Simulation summary

(100)-oriented Zr4IrGa surface (I422), 6.6 Å thick film
functional: DFT-HSE06
work function: 3.38 eV

TaNi5 (Cmmm), (100) surface, 9.0 Å film
functional: vdW-DF3-opt1
work function: 4.83 eV

(110)-oriented Hf5Fe4Pd surface (P4/mmm), 8.7 Å thick film
functional: SG4
work function: 4.18 eV

(110)-oriented Sc3RhCo2 surface (P4/mmm), 8.8 Å thick film
functional: DFT-r2SCAN
work function: 4.09 eV